EAM (force field) run on Ag1 Al1 (P4/mmm, No. 123) finished: energy of mixing from Al and Ag in the Fm-3m structure = -38.34 meV/atom